Calculated properties

We ran DD-PBE0 on HSE06 geometries on Zr on Al's site next to a vacancy of N in wurtzite AlN [P63mc] (charge +1, spin 1/2, about Cs symmetry, nucleus: N with 4 Al at 1.90 to 1.96 Å and 1 Zr at 2.79 Å, 2.79 Å from the atom with the most spin) and found that its isotropic ¹⁴N hfcc is 17.0 MHz, its ¹⁴N anisotropic hyperfine constant b (A∥ = a + 2b) is 2.23 MHz, its ¹⁴N nuclear quadrupole coupling constant is 0.68 MHz and its spin density integrated over the atom's Voronoi cell is 0.051 electrons.